According to PET-OMat-S (machine-learned potential), PbS [R3m] (remark: doubtful: the cell is unstable against strain in DFT) has an elastic constant C11 of 49.70 GPa, an elastic constant C12 of 51.00 GPa, an elastic constant C13 of 9.01 GPa, an elastic constant C33 of 31.34 GPa and an elastic constant C44 of 11.09 GPa. Experimentally, unstrained As2 S2 Se1 (amorphous) has an optical gap of 1.79 eV (298 K, photon energy where absorption coefficient is about 8 cm-1, optical transmission). At the rev-vdW-DF2 level, As2 S2 Se1 [R3m] (under biaxial strain of +1% in the (0001) plane) shows a theoretical band gap of 0.5 eV.